First-principles data

Within transition-state theory on rev-vdW-DF2//r2SCAN+rVV10, the reaction GeH4(g) + H* → GeH3* + H2(g) (exchange with a surface group; the molecule's Ge atom gives one of its own H atoms to the leaving group, and takes the surface's) at a surface Si atom on H-covered Si(001)-2×1, strained by −1.5% in its plane (2.29 nm² cell) (remark: not checked against measurements; a lower path may exist) is found to have a log10 of the reaction rate per free site in s⁻¹ from the gas at 1 Torr and 400 °C of -8.4, a log10 of the reaction rate per free site in s⁻¹ from the gas at 1 Torr and 600 °C of -5.3, a log10 of the reaction rate per free site in s⁻¹ from the gas at 1 Torr and 800 °C of -3.2 and a log10 of the reaction rate per free site in s⁻¹ from the gas at 1 Torr and 1000 °C of -1.8.